Simulation summary

1. perovskite-phase LaAlO3, (110) film at -2% biaxial strain, space group Imma, pseudocubic axes a ≤ b: DFT (PBEsol) (remark: the same calculation in PBEsol on the r2SCAN+rVV10 structure missed its lab check) aa component of the electronic dielectric tensor 4.81, clamped-ion permittivity along the b axis 4.81, ε^∞_cc 4.72
2. anatase TiO2 co-doped with 3 Ga and 3 Ta on Ti sites per 8 formula units, one SQS realization, zero-stress geometry, s.g. P1, axes in the parent anatase setting with a ≤ b: PBEsol on r2SCAN+rVV10 geometries (remark: this method missed its lab check) aa component of the electronic dielectric tensor 5.00, clamped-ion permittivity along the b axis 5.31, ε^∞_cc 4.72
3. anatase TiO2 with 1 Ta for Ti and 1 N for O in 8 formula units, lowest arrangement found, stress-free, space group Cm, the ideal anatase cell's axes a ≤ b: DFT-LDA (remark: the same calculation in PBEsol on the r2SCAN+rVV10 structure missed its lab check) aa component of the electronic dielectric tensor 6.75, clamped-ion permittivity along the b axis 7.40, ε^∞_cc 6.38
4. Ti-site-substituted SrTiO3 in the perovskite structure (1 Hf per 4 f.u.), pseudomorphic (001) film on SrVO3, P4 phase, pseudocubic frame with a ≤ b: PBEsol on r2SCAN+rVV10 geometries (remark: this method missed its lab check; for one orientation of the dopants) aa component of the electronic dielectric tensor 5.68, clamped-ion permittivity along the b axis 5.68, ε^∞_cc 5.29
5. perovskite SrHfO3, (110) film at +2% biaxial strain, space group Pnma, pseudocubic axes a ≤ b: DFT-LDA (remark: the same calculation in PBEsol on the r2SCAN+rVV10 structure missed its lab check) aa component of the electronic dielectric tensor 4.47, clamped-ion permittivity along the b axis 4.47, ε^∞_cc 4.45
6. rutile-type TiO2 with 1 substitutional N on the O sublattice and 1 interstitial H per 16-formula-unit cell, lowest-energy configuration found, relaxed to zero stress, space group Cm, parent rutile axes with a ≤ b: PBEsol on r2SCAN+rVV10 geometries (remark: this method missed its lab check; the rutile cell can't hold a distortion that may lower it) aa component of the electronic dielectric tensor 7.34, clamped-ion permittivity along the b axis 7.41, ε^∞_cc 8.77
7. perovskite-phase BaZrO3, (110) film at +2% biaxial strain, space group Ibam, pseudocubic axes a ≤ b: DFT (PBEsol) (remark: the same calculation in PBEsol on the r2SCAN+rVV10 structure missed its lab check) aa component of the electronic dielectric tensor 4.94, clamped-ion permittivity along the b axis 4.94, ε^∞_cc 4.96
8. Ca-substituted Ruddlesden-Popper Sr2TiO4 (1 Ca on Sr sites per 4 f.u.), stress-free, space group Cm, the ideal Ruddlesden-Popper cell's axes a ≤ b: DFT-LDA (remark: the same calculation in PBEsol on the r2SCAN+rVV10 structure missed its lab check) aa component of the electronic dielectric tensor 5.15, clamped-ion permittivity along the b axis 5.14, ε^∞_cc 4.85
9. perovskite-phase KNbO3, coherently strained (001) film, biaxial ε_∥ = 0%, R3m symmetry, referred to pseudocubic axes with b ≥ a: DFT-LDA (remark: the same calculation in PBEsol on the r2SCAN+rVV10 structure missed its lab check) aa component of the electronic dielectric tensor 5.86, clamped-ion permittivity along the b axis 5.86, ε^∞_cc 5.83
10. perovskite-phase CaTiO3, biaxially strained (111) film, ε = -2%, space group P21/c, pseudo-cubic frame with a ≤ b ≤ c: DFT (PBEsol) (remark: the same calculation in PBEsol on the r2SCAN+rVV10 structure missed its lab check) aa component of the electronic dielectric tensor 6.26, clamped-ion permittivity along the b axis 6.25, ε^∞_cc 6.25
11. TiO2 (anatase), (001) film strained 50% of the way to the lattice of CaRuO3, space group I41/amd, the ideal anatase cell's axes a ≤ b: DFT (PBEsol) (remark: the same calculation in PBEsol on the r2SCAN+rVV10 structure missed its lab check) aa component of the electronic dielectric tensor 6.87, clamped-ion permittivity along the b axis 6.87, ε^∞_cc 6.32
12. rutile TiO2 with 1 Hf for Ti in 8 formula units, (101) film clamped to the lattice of SnO2, space group P1, the ideal rutile cell's axes: PBEsol on r2SCAN+rVV10 geometries (remark: this method missed its lab check; for one orientation of the dopants) aa component of the electronic dielectric tensor 6.22, clamped-ion permittivity along the b axis 6.19, ε^∞_cc 7.86